First-principles data

CaLa2GeCl4 [R-3m] / r2SCAN+rVV10 with independent particles and G0W0's gap, at long wavelengths / IPA birefringence Δn(0) in the static limit 0.321 / long-wavelength refractive index (IPA) 2.69
KGeSiH [P3m1] / r2SCAN with independent particles and r2SCAN's gap, at long wavelengths / IPA birefringence Δn(0) in the static limit 0.604 / long-wavelength refractive index (IPA) 2.90
K16O7(O2) [Immm] / r2SCAN with independent particles and HSE06's gap, at long wavelengths / IPA birefringence Δn(0) in the static limit 0.022 / long-wavelength refractive index (IPA) 1.68